Calculated properties

| Crystal | Space group | Method | Remark | Result |
|---|---|---|---|---|
| Ba₂PtGaAl₂ | P4mm, #99 | DFT-r2SCAN | - | interband ε2 (3 eV) 9.5; interband ε2 (5 eV) 4.9 |
| Sc₁₂Co₅Te | Immm, #71 | DFT-r2SCAN | - | formation energy -0.32 eV/atom |
| Ba2GeS3F2 | Pnma | r²SCAN+SOC | - | valence spin splitting 0.00 meV; valence spin splitting coefficient α 0.00 eV Å; conduction spin splitting 0.00 meV; conduction spin splitting coefficient α 0.00 eV Å |
| Zr9W4B | P63/mmc | DFT-r2SCAN | - | interband ε2 (0.5 eV) 87; interband ε2 (0.75 eV) 61; interband ε2 (1 eV) 42; interband ε2 (1.25 eV) 39; interband ε2 (1.5 eV) 32; interband ε2 (2 eV) 27 |
| SrMg₂In₃ | Cmcm, #63 | DFT-r2SCAN | - | resistivity times mean free path along worst axis 29.6 ×10⁻¹⁶ Ω m² |
| Ba₂Ir₂Zn₃Ga | Cm, #8 | DFT-r2SCAN | - | width of hyperbolic range 0.00 eV; mean interband ε2 from 800 to 2500 nm 29 |
| RaDyAgTe₃ | Cmcm, #63 | r²SCAN+rVV10 | - | electron density of states mass 0.59 m_e; effective density of conduction states at 300 K 1.1e+19 per cm³; distance to the next conduction band 0.27 eV; hole mass 0.44 m_e; hole density of states mass 0.49 m_e; effective density of valence states at 300 K 8.6e+18 per cm³ |
| NaPd2S3 | P-3m1 | r²SCAN shifted to the HSE06 gap | - | refractive index at long wavelengths 3.21; electronic permittivity 10.3; refractive index at 589 nm 3.12; birefringence at long wavelengths 0.815; birefringence at 589 nm 0.219; onset of direct absorption at 1 per μm 1.55 eV |
| MgPt₂Sn₂ | Pmmn, #59 | DFT-r2SCAN | - | states at the Fermi level per eV per atom of its element (Pt 5d) 0.21; states at the Fermi level per eV per atom of its element (Sn 5s) 0.069; states at the Fermi level per eV per atom of its element (Sn 5p) 0.31 |
| Cs₂Pu₃RuO₁₂ | P-1, #2 | r²SCAN+U | - | formation energy -2.34 eV/atom |
| SrPd2In | R-3m | DFT-r2SCAN | - | resistivity times mean free path along worst axis 23.6 ×10⁻¹⁶ Ω m² |
| Gd₂CuZnAs₂O₂ | P-4m2, #115 | DFT-r2SCAN | - | states at the Fermi level per eV per atom of its element (Gd 5d) 0.044; states at the Fermi level per eV per atom of its element (Gd 4f) 0.010; states at the Fermi level per eV per atom of its element (Cu 3d) 0.23; states at the Fermi level per eV per atom of its element (Zn 3d) 0.018; states at the Fermi level per eV per atom of its element (As 4s) 0.009; states at the Fermi level per eV per atom of its element (As 4p) 0.45 |
| Ba₂PtUS₆ | I4/m, #87 | r²SCAN+SOC | - | valence spin splitting 0.00 meV; valence spin splitting coefficient α 0.00 eV Å; conduction spin splitting 0.00 meV; conduction spin splitting coefficient α 0.00 eV Å |
| Hf₂AuZn | P4/mmm, #123 | DFT-r2SCAN | - | colour CIELAB (L*) 74; colour CIELAB (a*) 2; colour CIELAB (b*) 6; colour CIELAB (C*) 6 |
| ScGaCr₂O₆ | R3, #146 | r²SCAN+U | - | energy above hull 38 meV/atom; density 5.14 g/cm³ |
| SrMgPd2Ga4 | R-3m | DFT-r2SCAN | - | electrons per atom (filled shells, Pd 4d) 9.3; band centre from the Fermi level (filled shells, Pd 4d) -3.44 eV; electrons per atom (filled shells, Ga 4s) 1.3; band centre from the Fermi level (filled shells, Ga 4s) -6.19 eV; electrons per atom (filled shells, Ga 4p) 2.4; band centre from the Fermi level (filled shells, Ga 4p) -2.83 eV |
| V₆SnSb | Pm-3, #200 | DFT-r2SCAN | metallic, and in good metals electrons carry most of the heat | electronic thermal conductivity by Wiedemann Franz at 300 K 7.3 W/(m K); bulk over shear modulus 2.65; longitudinal sound speed 5.98 km/s; transverse sound speed 3.00 km/s; mean sound speed 3.36 km/s; Debye temperature 407 K; minimum lattice thermal conductivity 1.1 W/(m K) |
| Mg₃SiO₄F₂ | Pnma, #62 | DFT-r2SCAN | - | mean Bader basin volume (Mg) 4.6 Å³; mean Bader basin volume (Si) 2.8 Å³; mean Bader basin volume (O) 15.1 Å³; mean Bader basin volume (F) 14.1 Å³ |
| Ca₂IrO₄ | Pbca, #61 | DFT-r2SCAN | - | net magnetic moment 0.00 μB/atom |
| Ti₄NiZn₃ | P4/mmm, #123 | DFT-r2SCAN | - | resistivity times mean free path along worst axis 144 ×10⁻¹⁶ Ω m² |
| Zr6CO2N3 | C2/m | DFT-r2SCAN | - | electrons per atom (filled shells, N 2p) 4.1; band centre from the Fermi level (filled shells, N 2p) -5.63 eV |
| Hf₆Cr₅Si₇ | Pnma, #62 | DFT-r2SCAN | - | states at Fermi level with spin-orbit coupling 0.51 per eV per atom; cohesive energy with spin-orbit coupling 5.39 eV/atom |
| YAuS₂ | P6₃/mmc, #194 | r²SCAN+rVV10 | - | nearest neighbours (Au–S) 2.28 Å; nearest neighbours (Y–S) 2.73 Å |
| KCoSnO4 | P2/m | DFT-HSE06 | - | calculated least direct gap 4.41 eV; calculated band gap with spin-orbit coupling 4.23 eV |